DFT results

trigonal GaBP2 [P3m1, No. 156] | DFT-PBE | single-crystal elastic constant C13: 35.00 GPa | single-crystal elastic constant C33: 292.9 GPa | single-crystal elastic constant C44: 67.07 GPa | Poisson's ratio ν_H in the Hill approximation: 0.194 | empirical Vickers hardness estimate: 11.98 GPa | longitudinal sound velocity v_l (polycrystalline): 7.547 km/s
NiBiSe [P213], on the lattice of PtBiSe | DFT (LDA) | calculated bandgap: 0.00 eV
Pb2CdS2Se [P-3m1] | PBE0 | calculated bandgap: 1.78 eV
antifluorite magnesium silicide | B3LYP | calculated bandgap: 1.33 eV; vs expt.: band gap 0.77 eV (cubic)